{"formula": "alpha-O", "sg": "C2/m", "xc": "HSE06+D3(BJ)", "calculated Eg [eV]": 4.46}
{"formula": "KRbMgZn2Se4", "sg": "#8", "xc": "r2SCAN+D4", "mean clamped-ion dielectric constant": 4.717, "long-wavelength refractive index n∞ averaged over polarisation directions": 2.172}
{"formula": "Sb3GaP4", "sg": "#6", "xc": "DFT (LDA)", "average DOS within approximately ±0.2 eV of the Fermi level [states/eV per atom]": 0.285}
{"formula": "Mo4Ru3Al", "sg": "#123", "xc": "PET-OMAD-S (machine-learned potential)", "VRH shear modulus G [GPa]": 95.51, "VRH Young's modulus [GPa]": 253.4, "C11 [GPa]": 426.1, "C12 [GPa]": 102.3, "C13 [GPa]": 209.2, "C33 [GPa]": 298.3}